DFT results

Compound  Symmetry  Case  Theory  Remark  Result
Sn2AsS  R-3m  -  BEEF-vdW  doubtful  mean magnitude of the group velocity on the Fermi surface 6.073 10⁵ m/s
CaSn2Bi  P4/mmm  -  SOGGA  doubtful  mean magnitude of the group velocity on the Fermi surface 7.033 10⁵ m/s
Pt2CdAl  P4/mmm  -  GGA-PBEsol  doubtful  mean magnitude of the group velocity on the Fermi surface 7.663 10⁵ m/s
TiNbMoCo  F-43m  -  DFT-LDA  doubtful  mean magnitude of the group velocity on the Fermi surface 2.969 10⁵ m/s
hcp Cd  -  -1.5% uniaxial strain along [11-20]  rSCAN  doubtful  mean magnitude of the group velocity on the Fermi surface 12.39 10⁵ m/s; E(ε) − E(0) 0.644 meV/atom
SnAuAgIn  I-4m2  -  HSE  doubtful  mean magnitude of the group velocity on the Fermi surface 11.52 10⁵ m/s
SrMgAuGa  R3m  -  r²SCAN  doubtful  mean magnitude of the group velocity on the Fermi surface 5.206 10⁵ m/s
Ir3Ru  Pm-3m  -  r²SCAN  doubtful  mean magnitude of the group velocity on the Fermi surface 6.657 10⁵ m/s
ordered BaGa0.5Al0.5  R3m  -  r2SCAN+D3(BJ)  doubtful  mean magnitude of the group velocity on the Fermi surface 2.573 10⁵ m/s
TaCu2Al  P4/mmm  on the lattice of TaCo2Al  DFT-LDA  -  mean magnitude of the group velocity on the Fermi surface 5.799 10⁵ m/s
HfAu  P4/nmm  on the lattice of TaAu  r²SCAN  doubtful  mean magnitude of the group velocity on the Fermi surface 4.471 10⁵ m/s
CuAg2Pd  I4/mmm  -  r²SCAN  doubtful  mean magnitude of the group velocity on the Fermi surface 10.47 10⁵ m/s
SrSn2Bi  P4/mmm  -  HSE  doubtful  mean magnitude of the group velocity on the Fermi surface 6.453 10⁵ m/s
LaNi2Si  R-3m  -  rSCAN  -  mean magnitude of the group velocity on the Fermi surface 4.537 10⁵ m/s
Pt2AgZn  P4/mmm  at 6 GPa  AM05  doubtful  mean magnitude of the group velocity on the Fermi surface 9.425 10⁵ m/s
TiTaWAl  F-43m  -  r²SCAN  -  mean magnitude of the group velocity on the Fermi surface 1.803 10⁵ m/s; Voigt–Reuss–Hill shear modulus 68.99 GPa; VRH-averaged elastic modulus E 184.6 GPa; elastic modulus C11 240.4 GPa; elastic modulus C12 164.9 GPa; elastic modulus C44 103.2 GPa